Task: estimate the DFT-r2SCAN result for Y2FeAl5Ga in I4mm (remark: doubtful).
Answer: formation energy -0.46 eV per atom

Task: estimate the DFT-r2SCAN result for Zr2PtSi2 in Immm.
Answer: formation energy -1.11 eV per atom

Q: What does DFT-PBEsol give for CdSbTe2Cl in C2/m?
A: The formation energy is -0.40 eV per atom.

Q: What does r²SCAN+SOC give for Ti2TaMo6 in C2/m (remark: doubtful: it includes the strain energy of another functional's geometry)?
A: The formation energy is -0.08 eV per atom.

Q: What does OFR2 give for TiVInC in P63mc (remark: doubtful: it includes the strain energy of another functional's geometry)?
A: The formation energy is -0.62 eV per atom.

Task: estimate the PBEsol+D3(BJ)-ATM result for neptunium antimonide (NpSb) in Fm-3m (remark: doubtful: it includes the strain energy of another functional's geometry).
Answer: formation energy 0.32 eV per atom

Task: estimate the r²SCAN+SOC result for fluorite-type radium fluoride.
Answer: formation energy -4.07 eV per atom

Q: What does DFT-r2SCAN give for tetragonal double perovskite strontium zinc tungstate?
A: The formation energy is -2.71 eV per atom.

Task: estimate the OFR2 result for Ta4C2SeS3 in Pm (remark: doubtful: it includes the strain energy of another functional's geometry).
Answer: formation energy -1.02 eV per atom

Q: What does DFT-HSE06 give for Fe2Co3Pt5 in P4/mmm (remark: doubtful: it includes the strain energy of another functional's geometry)?
A: The formation energy is -0.45 eV per atom.

Task: estimate the DFT-r2SCAN result for barium oxide (BaO) in P42/mnm.
Answer: formation energy -2.71 eV per atom
As measured, BaO (Fm-3m) has a formation enthalpy of -558.2 kJ/mol (298 K).

Q: What does DFT-r2SCAN give for CdAlInO4 in Imma?
A: The formation energy is -2.16 eV per atom.

Q: What does rSCAN give for ScFe2SiC in Cmcm (remark: doubtful: it includes the strain energy of another functional's geometry)?
A: The formation energy is -0.39 eV per atom.

Task: estimate the MACE-MPA-0 (machine-learned potential) result for Sr2CaCr3Ni3P6 in F222.
Answer: formation energy -0.77 eV per atom

Task: estimate the MS2 result for K2Cu2Si3C in I4mm (remark: doubtful: it includes the strain energy of another functional's geometry).
Answer: formation energy 0.81 eV per atom

Q: What does r²SCAN+SOC give for Nb2Pt3 in Immm (remark: doubtful: it includes the strain energy of another functional's geometry)?
A: The formation energy is -0.71 eV per atom.

Q: What does DFT-r2SCAN give for PdBiAs in P213?
A: The formation energy is -0.24 eV per atom.

Task: estimate the DFT-HSE06 result for La6In2N in Fm-3m (remark: doubtful: it includes the strain energy of another functional's geometry).
Answer: formation energy -0.65 eV per atom

Task: estimate the PET-OMat-S+D3(BJ) (machine-learned potential) result for Cu2CdGeS4 in I-42m.
Answer: formation energy -0.48 eV per atom

Q: What does r²SCAN+D3(BJ) give for AuBi2F12 in P-1?
A: The formation energy is -1.77 eV per atom.

Q: What does optPBE-vdW give for BaCa3Mg4Bi8 in I4mm?
A: The formation energy is -0.58 eV per atom.

Task: estimate the optPBE-vdW result for TiMnCoGe in F-43m (remark: doubtful: it includes the strain energy of another functional's geometry).
Answer: formation energy -0.42 eV per atom

Q: What does DFT-r2SCAN give for RbKOsO2F4 in Cm?
A: The formation energy is -2.21 eV per atom.

Q: What does r²SCAN+D3(BJ)-ATM+SOC give for La6RhSn2 in P-62m (remark: doubtful: it includes the strain energy of another functional's geometry)?
A: The formation energy is -0.68 eV per atom.